Calculated properties

As measured, SnTe (Fm-3m) has a band gap of 0.3 eV (rock-salt, 0 K, direct). Within LDA, NaCl-type SnTe is found to have a calculated energy gap of 0.00 eV.
Within PBEsol, YbAgIn2 (space group Cmcm) (remark: doubtful: two programs disagree under PBEsol) is found to have a N(E) within ~0.4 eV of E<sub>F</sub> of 3.499 states/eV per atom.